Computed values

With PET-OMat-S (machine-learned potential), we obtain for AgAuCuGa2 in Fmm2 an energy of mixing from Ag2CuGa2 and Au2CuGa2 in the I4mm structure of -12.58 meV/atom.